| Crystal | Space group | System | Method | Remark | Result |
|---|---|---|---|---|---|
| amorphous InGaZnO4 of low density (4.75 g/cm³) | - | O atom (bonded to 1 In, 1 Ga and 1 Zn; 3.63 Å from the defect) at interstitial H (charge +1; as a hydroxyl; nearest metals Ga at 2.4 Å, Zn at 2.6 Å, Ga at 3.2 Å, In at 3.2 Å and Ga at 3.4 Å) | r2SCAN | not checked against measurements; a learned potential made the glass; includes a lasting rearrangement of the glass; without the cell's charged background, about 0.2 eV higher per unit of positive charge; with the core hole its sign may differ | O 1s BE shift (initial state only) vs. mean O BE of the defect-free film -0.04 eV; initial-state oxygen 1s core-electron binding energy minus that of the same atom without the defect -0.06 eV |
| an isolated pair of neutral Be and Co atoms | - | lowest electronic state found, spin-unrestricted | scalar-relativistic r2SCAN | - | expectation value of the S² operator with the atoms 0.8 Å apart 0.75; expectation value of the S² operator with the atoms 0.9 Å apart 0.76; expectation value of the S² operator with the atoms 1 Å apart 0.76; expectation value of the S² operator with the atoms 1.1 Å apart 0.77; expectation value of the S² operator with the atoms 1.2 Å apart 0.78; expectation value of the S² operator with the atoms 1.3 Å apart 0.81 |
| the reaction cyclo[C(CHCH3)CHCHCHCH]* → cyclo[C(CHCH2)CHCHCHCH]* + H* on Ir(111) | - | - | rev-vdW-DF2 | not checked against measurements | energy change of the surface reaction, each species adsorbed on its own -0.11 eV |
| the gas-phase reaction Si(NHEt)(NMe2)3 → Si(NH2)(NMe2)3 + C2H4 | - | - | r2SCAN-D4//PBE0-D3(BJ) | not checked against measurements | ΔH‡ (298 K), one step 279.0 kJ/mol |
| the gas-phase dissociative electron attachment e⁻ + PdCp → Pd⁻ + Cp | - | - | ωB97M-V//ωB97X-D3(BJ) | not checked against measurements; a structure keeps a stray imaginary mode | thermodynamic threshold energy at 0 K 1.52 eV |
| t-ZrO2 (P42/nmc) | - | epitaxial constraint: polar phase (111), biaxial strain -3%, orientation chosen by lowest energy for this phase | PBEsol | the same calculation in r2SCAN+rVV10 missed its lab check; the tetragonal cell is distorted, and is tetragonal only on average | average clamped static dielectric constant 22.9; static ε^S33 in the film frame, fourfold axis at ~55° to the film normal 14.7; smallest principal value of εr^S (static) 14.3; median principal value of the static relative permittivity tensor, constant strain 18.6; maximum principal value of the clamped static dielectric tensor (constant strain) 35.7 |
| HfO2(-111) (monoclinic, clean surface) | - | surface O atom (bonded to 2 Hf, and to Hf of the adsorbate; 0.1 Å above the adsorbate-free surface's top heavy atom) beside intact adsorbed HfCp(NMe2)3, θ = 0.76 nm⁻² | PBEsol ΔSCF on r2SCAN+rVV10 geometries | its lab check passed, but had no case like this | O 1s XPS peak position on a binding-energy scale zeroed at the adsorbate-free surface's vacuum level and calibrated with one measured line 535.00 eV; ΔBE(O 1s) vs. the substrate peak -0.66 eV |
| the gas-phase dissociative ionization e⁻ + RuCp(allyl) → Ru(allyl) + Cp⁺ + 2 e⁻ | - | - | PBE0-D3(BJ)//ωB97X-D3(BJ) | not checked against measurements | thermodynamic threshold energy at 0 K 12.53 eV |
| bare TiSi2 (C54) (001) | - | HfCl4 adsorbed on a full inhibitor layer of aniline (bound by aniline → C6H6N* + H*; 4.5 per nm²), less one molecule per cell,, slab cell with a surface area of 1.57 nm² | r2SCAN+rVV10 | the slab has a lower form | d(Hf_mol···C_inh), shortest 2.46 Å; d_min(Cl_molecule–Ti_surface) 2.58 Å; h(Hf) of the precursor above the uppermost heavy atom of the unperturbed layer -1.3 Å; sum of the Bader net atomic charges over the adsorbed molecule -0.14 e |
| rutile titanium dioxide | P42/mnm, no. 136 | Ga-on-Ti substitution, charge +1, spin 1, about Cs symmetry, nucleus: O with 3 Ti at 1.92 to 2.09 Å, 2.71 Å from the atom with the most spin, mean of 2 alike | r2SCAN on HSE06 geometries | in a test radical the isotropic part was over 25% off the all-electron value | ¹⁷O isotropic hyperfine coupling constant -8.37 MHz; axial component of the ¹⁷O hyperfine tensor, (A∥ − A_iso)/2 3.54 MHz |
| a-SiO2 slab with 4.1 surface OH per nm² | - | reaction O-H* + benzaldehyde → O-(benzaldehyde·H)*, 1.45 nm² surface unit cell, gas-phase pressure of 10 Pa | transition-state theory on ωB97M-V//r2SCAN+rVV10 | r2SCAN+rVV10 missed its lab check on sticking probabilities; one patch of a glass that a learned potential made; the slab has a lower form | kB T² d ln k/dT for the reaction from the adsorbed state at 250 °C 1.58 eV; common logarithm of the forward reaction rate coefficient (per second, from the adsorbed state) at 250 °C -2.3; log10 of the reverse rate constant in s⁻¹ at 250 °C 1.9; log10(r_fwd / s⁻¹) per site at 250 °C, reverse reaction neglected -4.8 |
| atomic Br adsorbed on bare TiN(100) | - | coverage 0.86 per nm² | vdW-DF2 | - | min. d(Br–Ti), adsorbate Br to surface Ti 2.58 Å |
| pristine Mo(110) | - | reaction [C4H9O3P]H* + Hf(NMe2)4 → [C4H9O3P]Hf(NMe2)3* + HNMe2 (Hf(NMe2)4 = tetrakis(dimethylamido)hafnium) at a full inhibitor layer of butylphosphonic acid (bound by BuPO3H2 → PC4H10O3* + ½ H2; 5.9 per nm²), 1.54 nm² surface unit cell, gas-phase pressure of 10 Pa | transition-state theory on optB88-vdW//r2SCAN+rVV10 | not checked against measurements; from a constrained structure, not a true saddle; with estimated vibrations | kB T² d ln k/dT for the reaction from the adsorbed state at 250 °C 5.38 eV; common logarithm of the forward reaction rate coefficient (per second, from the adsorbed state) at 250 °C -42.7; log10 of the probability of reaction per gas-surface collision at 250 °C -55.8 |
| W at the [1-210](10-12) STGB in hcp Ru (tilt axis [1-210], boundary plane (10-12)) | - | 0.69 nm² per solute atom | PBEsol | only its sign in r2SCAN was checked against measurements | Δ(2γ_int) per solute atom in the Rice-Wang model, solute at its most stable site on either fracture surface (negative = embrittling) -0.09 eV |
| gas-phase dissociative ionization e⁻ + AlHMeCl → AlMeCl⁺ + H + 2 e⁻ | - | - | CCSD(T)//ωB97X-D3(BJ) | not checked against measurements | thermodynamic threshold energy at 0 K 10.54 eV |
| 4H-SiC(0001):H (one Si–H bond per topmost Si) | - | reaction Si-H* + Hf(NMe2)4 → Si-NMe2* + HfH(NMe2)3 (Hf(NMe2)4 = tetrakis(dimethylamido)hafnium), 0.98 nm² surface unit cell, gas-phase pressure of 10 Pa | transition-state theory on HSE06-D3(BJ)//r2SCAN+rVV10 | r2SCAN+rVV10 missed its lab check on sticking probabilities; on the hexagonally stacked one of this polytype's two terraces; with estimated vibrations | log10 of the net turnover frequency in s⁻¹ at 150 °C, neglecting competing reactions -19.6; log10 of the net turnover frequency in s⁻¹ at 250 °C, neglecting competing reactions -16.9; log10 of the net turnover frequency in s⁻¹ at 350 °C, neglecting competing reactions -15.0; log10 of the net turnover frequency in s⁻¹ at 450 °C, neglecting competing reactions -13.6 |
| HfZrO4 (HZO) | Pc, no. 7 | Ge-on-Hf substitution, polar orthorhombic phase, Hf and Zr in alternate (001) planes, charge +1, spin 1/2, about C1 symmetry, nucleus: Hf with 7 O at 2.01 to 2.60 Å, 2.6 Å from the atom with the most spin | r2SCAN on HSE06 geometries | - | site spin magnetisation (Voronoi-cell integration) -0.004 electrons |
| In-Ga-Zn oxide (amorphous, 2:2:1 metal atomic ratio) | - | Ga atom (bonded to 4 O at 1.79 to 1.94 Å), pristine structure from quench run 1 | r2SCAN | such values missed their lab check; a learned potential made the glass | ⁷¹Ga NMR quadrupolar coupling parameter C_Q 21.5 MHz; quadrupolar asymmetry 0.43 |
| InCl3 adsorbed on amorphous Al2O3 with 7.2 OH per nm² | - | coverage 0.90 per nm², intact | RPBE-D3//r2SCAN+rVV10 | not checked against measurements; one small patch, and a learned potential made the glass; counts from the monomer, though the vapour can be largely dimers; the surface is metastable, as it has a lower form; a bond of the surface opens | adsorption energy E_ads (negative = exothermic) -1.68 eV |
| heavily bismuth-doped silicon (Fd-3m, 3.12% of sites substituted, 1.5×10²¹ cm⁻³) | - | periodic dopants in the neutral charge state, lattice vectors of the r2SCAN-relaxed undoped host, spin-orbit effects omitted | TASK on r2SCAN geometries | not checked against measurements | EF − EC (undoped host with the same number of electrons in jellium) 0.366 eV |
| diamond cubic silicon | Fd-3m, no. 227 | Si interstitial, 0 charge state, slightly distorted from C2v to Cs | PBEsol at r2SCAN's lattice | the structure may be metastable in r2SCAN | mean separation of the defect's silicon atom from 2 neighbouring silicon atoms in a cell of 64 lattice sites sampled at one k-point 2.382 Å |
| gas-phase electron-impact dissociative ionization e + BCl(AsH3) → BCl⁺ + AsH3 + 2e | - | - | ωB97M-V//ωB97X-D3(BJ) | not checked against measurements; the neutral has a lower form | thermodynamic threshold energy at 0 K 9.96 eV |
| pristine Cu(111) | - | reaction Si2Cl6 → Si2Cl5* + Cl*, slab cell with a surface area of 0.88 nm² | RPBE//r2SCAN+rVV10 | not checked against measurements | reaction energy before product desorption, relative to the separated reactants, with the surface annealed 0.52 eV |
| AlH(N,N'-dimethylacetamidinate) adsorbed on Rh(111) | - | Me-amd: N,N'-dimethylacetamidinate | rev-vdW-DF2 | - | net adsorbate charge (Bader partitioning of the electron density) 1.09 e; Δφ on adsorption at 1.01 nm² per adsorbate -1.58 eV; highest harmonic vibrational frequency of the adsorbate 3052 cm⁻¹ |
| the gas-phase reaction InH3(NH3) → InH3 + NH3 | - | - | PBE0-D3(BJ) | this method missed its lab check | enthalpy of bond dissociation at 298 K 72.7 kJ/mol; molar reaction entropy Δ_rS_m at 298 K and 1 bar 119 J/(mol K) |
| Cl-covered Si(001)-2×1 | - | reaction Si2H6(g) + Cl* → SiH3* + SiH3Cl(g) (exchange with a surface group; the two bonds swap partners) at a surface Ge atom next to Si, 2.36 nm² cell | transition-state theory on r2SCAN+rVV10 | not checked against measurements | decadic logarithm of the rate per available site in 1/s, from the gas phase over the barrier, at 1 Torr and 400 °C -13.3; decadic logarithm of the rate per available site in 1/s, from the gas phase over the barrier, at 1 Torr and 600 °C -9.9; decadic logarithm of the rate per available site in 1/s, from the gas phase over the barrier, at 1 Torr and 800 °C -7.7; decadic logarithm of the rate per available site in 1/s, from the gas phase over the barrier, at 1 Torr and 1000 °C -6.2; log10(k/s⁻¹) from the adsorbed state at 400 °C -4.9 |
| gas-phase dissociative electron attachment e⁻ + SeMe2 → SeMe⁻ + CH3 | - | - | PBE0-D3(BJ)//ωB97X-D3(BJ) | not checked against measurements | thermodynamic threshold energy at 0 K 0.96 eV |
| clean Si(001)-2×1, with its top layer of Sb | - | neutral P atom on Si's site, 2.36 nm² cell | rev-vdW-DF2//r2SCAN+rVV10 | r2SCAN+rVV10 missed its lab check; includes a rearrangement of the surface | E(layer 3, under a dimer row) − E(layer 9) -0.11 eV |
| the gas-phase dissociative ionization e⁻ + AlH(OSiMe3) → AlH⁺ + OSiMe3 + 2 e⁻ | - | - | ωB97M-V//ωB97X-D3(BJ) | not checked against measurements | thermodynamic threshold energy at 0 K 12.31 eV |
| gaseous Hf(NH2NH)Cl3 | - | - | ωB97X-D3(BJ) | - | μ 5.49 D |
| SiO2/Si3N4 stack | - | O atom (bonded to 2 Si at 1.59 to 1.63 Å with an angle of 132°; 4.3 Å from the defect's centre; 0.9 Å into the amorphous SiO2 from the interface) at an O vacancy (charge -1; spin moment 1 μB; 2.7 Å into the amorphous SiO2 from the interface) in a stack | PBEsol ΔSCF on HSE06 geometries | atoms' shifts narrowly missed their lab check; one small model of the interface; the mean of any spin-split line | O 1s XPS peak shift toward higher binding energy from the average position inside the amorphous SiO2 before the defect is introduced -1.14 eV |
| bare Ru(0001) versus dried amorphous SiO2, with strained, exposed Si and 1.4 free OH per nm² | - | initial uptake of RuO4 with no inhibitor, P_prec = 10 Pa | transition-state theory on optB88-vdW//r2SCAN+rVV10 (no better than guessing on published processes) | r2SCAN+rVV10 missed its lab check on sticking probabilities; first steps on ideal surfaces, not a film's selectivity; one patch of a glass that a learned potential made; the limits are for a further step that takes 1 s or no time; the slab has a lower form; this approach missed its lab check on selectivity; uptake on Ru(0001) may be too high; uptake on dried SiO2 may be too high | lower limit of log10 of the uptake rate on Ru(0001) over that on dried SiO2 (150 °C) 0.0; lower limit of log10 of the uptake rate on Ru(0001) over that on dried SiO2 (250 °C) 0.0; lower limit of log10 of the uptake rate on Ru(0001) over that on dried SiO2 (350 °C) 0.0; upper limit of log10 of the uptake rate on Ru(0001) over that on dried SiO2 (150 °C) 7.2; upper limit of log10 of the uptake rate on Ru(0001) over that on dried SiO2 (250 °C) 9.1; upper limit of log10 of the uptake rate on Ru(0001) over that on dried SiO2 (350 °C) 10.4 |